DFT results

r²SCAN run on cubic LaTlO₂ in Fd3̄m finished: net magnetic moment μ = 0.00 μB/atom
r2SCAN+rVV10 run on monoclinic TiCu₂Tl₂Te₄ in C2/m finished: volume per atom = 26.3 Å³/atom